DFT results

formula  symmetry  theory  calculated E_g [eV]
CuPdSr2P2  P-6m2  PBEsol+SOC  0.00
AuSrH3  R3m  HSE12s  1.41